Simulation summary

formula, case, functional, remark, result
gaseous YH2, name: yttrium dihydride, binary-encounter-Bethe (BEB) theory on G0W0 levels//ωB97X-D3(BJ), not checked against measurements, electron-impact total ionization cross section (TICS) at 50 eV 7.42 Å²; electron-impact total ionization cross section (TICS) at 70 eV 7.14 Å²; electron-impact total ionization cross section (TICS) at 100 eV 6.46 Å²; electron-impact total ionization cross section (TICS) at 200 eV 4.69 Å²; electron-impact total ionization cross section (TICS) at 500 eV 2.59 Å²; electron-impact total ionization cross section (TICS) at 1000 eV 1.54 Å²
N(CH3)2-precovered Mo(321) (3.6 N(CH3)2 per nm²) with adsorbed SiH4, A = 1.11 nm², rev-vdW-DF2, "an adsorbed state may be short-lived; only a state on top of the layer, and a chemisorbed one may have been missed; it may split as it lands", adsorbate Si–H bond length 1.49 Å
the reaction Al(CH3)2Cl* → Al(CH3)Cl* + CH3* on Al/Rh-terminated RhAl(110) precovered with 11.9 F per nm², 1.01 nm² cell, harmonic transition-state theory on RPBE//rev-vdW-DF2, "the surface itself rearranges; the layer rearranges into a higher form than its reference, and a lower one may exist; an adsorbed state may be short-lived; it may split as it lands; the layer has a lower arrangement that the search missed; the saddle has no imaginary mode on a rigid slab; may include a further rebuilding of the surface; may be too fast, as any rise to the separated fragments isn't counted", log10(kf/s⁻¹) at 200 °C 12.3; log10(kf/s⁻¹) at 300 °C 12.3; log10(kf/s⁻¹) at 400 °C 12.3
gas-phase dissociation LaEt3 → LaEt2 + C2H5, -, CCSD(T)//ωB97X-D3(BJ), not checked against measurements, bond dissociation energy (BDE) at 0 K 2.69 eV